First-principles data

r2SCAN meta-GGA gives Pd14AuTe (space group Amm2) a ρλ along the worst axis of 19.4 ×10⁻¹⁶ Ω m² and a spin polarization of the current of -8 %.

r2SCAN+rVV10 predicts that ZnHfCl6 (space group P-31c) has an E(VB) − E(VB−1) of 0.00 eV.

r2SCAN+rVV10 gives Li2PaSnCl8 (space group P-1) a number of 6d electrons per protactinium atom in filled states of 2.1, a number of 5f electrons per protactinium atom in filled states of 1.8, a normalized first moment of the occupied Pa 5f projected density of states about the VBM of -1.55 eV, a number of 5s electrons per tin atom in filled states of 2.0, a normalized first moment of the occupied Sn 5s projected density of states about the VBM of -5.85 eV and a number of 5p electrons per tin atom in filled states of 1.2.

r2SCAN meta-GGA gives ordered ScIn0.8Al0.2 (space group P4/mmm) a mean Sc Bader volume of 13.6 Å3, a mean In Bader volume of 30.2 Å3 and a mean Al Bader volume of 27.6 Å3.

r2SCAN+rVV10 predicts that Cs4Pm3TmS8 (space group R-3m) has a cell volume per atom of 29.7 Å^3/atom.

r2SCAN meta-GGA gives BaPt2Al9 (space group I4_1/amd) a B0 of 94 GPa.

r2SCAN+U gives Cu3Co4O12 (space group Im-3) a reflectance at 450 nm of 34 %, a reflectance at 550 nm of 35 %, a reflectance at 633 nm of 34 % and a reflectance at 650 nm of 34 %.

r2SCAN meta-GGA gives Hf2VCo3 (space group R-3m) an electronic DOS at the Fermi energy of 0.85 per eV per atom.

r2SCAN meta-GGA predicts that AlAsTe (space group Pca21) has a normalized first moment of the occupied Te 5s projected density of states about the VBM of -11.54 eV, a number of 5p electrons per tellurium atom in filled states of 4.1 and a normalized first moment of the occupied Te 5p projected density of states about the VBM of -3.24 eV.

r2SCAN shifted to the HSE06 gap predicts that nabimusaite (KCa12Si4O18(SO4)2F) has a RI at 589 nm (polarization ⊥ c) of 1.69 and a refractive index n in the crystallographic c direction at λ = 589 nm of 1.67.

r2SCAN meta-GGA gives ScSb2 (space group Pnma) a Vzz at the Sc nucleus of 0.67 ×10²¹ V/m², an asymmetry parameter η of the Sc EFG tensor of 0.72, a size of the Sc NMR quadrupolar coupling CQ of 3.55 MHz and a highest pure quadrupole resonance frequency of scandium of 0.719 MHz.

r2SCAN meta-GGA gives PrOs4P12 (space group Im-3) a bare conduction-electron plasma energy Ep of 1.68 eV, a ħω of the lowest plasmon of 20.25 eV, a solar-weighted absorptance of an optically thick sample of 60 %, a T_vis of a 10 nm film of 31 % and an avg. Im ε_inter for λ from 800 to 2500 nm of 7.4.

r2SCAN meta-GGA predicts that ZrMnGe (space group Pnma) has a formation energy of -0.71 eV per atom.

r2SCAN meta-GGA gives MgRhGa2 (space group P2_1/c) a reflectance at 450 nm of 51 %, a reflectance at 550 nm of 52 %, a reflectance at 633 nm of 52 % and a reflectance at 650 nm of 52 %.

r2SCAN+SOC predicts that Tl3Mn2VF9 (space group P-3m1) has a MCA constant of -0.033 MJ/m³, a magnetic anisotropy ΔE of -0.015 meV per magnetic atom and a spin-only magnetisation of 0.15 T.

r2SCAN meta-GGA gives Cr3RhAs4 (space group P2/m) an electronic DOS at the Fermi energy of 0.40 per eV per atom.

r2SCAN meta-GGA predicts that BaY2In3 (space group P4/mmm) has a mean Ba Bader volume of 29.9 Å3, a mean Y Bader volume of 18.8 Å3 and a mean In Bader volume of 37.5 Å3.

r2SCAN meta-GGA predicts that ordered AuIn0.8Al0.2 (space group P1) has a DOS at EF with SOC of 0.31 per eV per atom.

r2SCAN+rVV10 gives Rb3Mg2NpSe6 (space group C2/m) a magnetic moment per atom of 0.00 μ_B/atom.

r2SCAN meta-GGA gives Ti5Si2As (space group I4/mcm) a number of 3d electrons per titanium atom in filled states of 3.0, a band center ε_3d − EF of occupied Ti states of -1.42 eV, a number of 3p electrons per silicon atom in filled states of 3.1, a band center ε_3p − EF of occupied Si states of -3.19 eV, a number of 4s electrons per arsenic atom in filled states of 1.5 and a band center ε_4s − EF of occupied As states of -11.84 eV.

r2SCAN meta-GGA gives Ca4Ga2Sn5 (space group P2/m) an interband contribution to ε2 at 3 eV of 12 and an interband contribution to ε2 at 5 eV of 6.1.

r2SCAN meta-GGA predicts that Pt12CuSn3 (space group P4/mmm) has a first-neighbor distance r(Pt–Cu) of 2.73 Å, a shortest Pt–Pt distance of 2.73 Å and a first-neighbor distance r(Pt–Sn) of 2.80 Å.

r2SCAN+rVV10 gives GeICl (space group Pnma) a normalized first moment of the occupied Cl 3p projected density of states about the VBM of -2.85 eV.

HSE06 hybrid DFT predicts that CuGaTiSe3 (space group Cmcm) has a computed band-gap energy of 0.28 eV.

r2SCAN+U predicts that SrMgCo(PO4)2 (space group P-1) has an average Sr Bader charge of 1.71 e, an average Mg Bader charge of 1.78 e, an average Co Bader charge of 1.44 e, an average P Bader charge of 3.87 e and an average O Bader charge of -1.58 e.

r2SCAN+U shifted to the HSE06 gap predicts that NiCoP4O12 (space group C2/c) has a refractive index extrapolated to infinite wavelength of 1.64, an electronic contribution to the dielectric constant of 2.70, a n(589 nm) of 1.66, a static electronic birefringence of 0.024, a birefringence (λ = 589 nm) of 0.025 and a Vd of 70.

r2SCAN+rVV10 gives CdAs2 (space group P4_12_12) a formation energy of -0.11 eV per atom. Measurements on CdAs2 (tetragonal, I4122) find a formation enthalpy of -17.5 kJ/mol, or -0.0605 eV/atom (298 K).

r2SCAN meta-GGA gives FeNi6Ge (space group P4/mmm) a first-neighbor distance r(Fe–Ni) of 2.48 Å, a shortest Ni–Ni distance of 2.48 Å and a first-neighbor distance r(Ni–Ge) of 2.50 Å.

r2SCAN meta-GGA predicts that Ba3Al2Ge2 (space group Immm) has a shortest Al–Al distance of 2.59 Å, a first-neighbor distance r(Al–Ge) of 2.59 Å, a first-neighbor distance r(Ba–Al) of 3.52 Å and a first-neighbor distance r(Ba–Ge) of 3.52 Å.

r2SCAN+U gives Sc2VMoO6 (space group R3) a mean Sc Bader volume of 8.5 Å3, a mean V Bader volume of 8.1 Å3, a mean Mo Bader volume of 12.4 Å3 and a mean O Bader volume of 12.7 Å3.

r2SCAN shifted to the HSE06 gap gives Ag2S (space group Cmcm) a computed E_onset − Eg of 0.18 eV, a photon energy at which the direct absorption coefficient reaches 10 μm⁻¹ of 2.81 eV, an α_direct at λ = 589 nm of 0.00 per μm and an ideal PCE at 0.5 μm absorber thickness (direct transitions only) of 14.2 %.

r2SCAN+U predicts that 12H-Na2Ba6Mn2Ru2O17 has a band gap pressure coefficient of -11.7 meV/GPa, a computed bandgap volume deformation potential αV of 0.94 eV, a computed volume deformation potential of the minimum direct band gap of 0.86 eV, a slope of ln(magnetic moment) vs. ln(volume) of 0.27 and an incompressibility K of 80.0 GPa.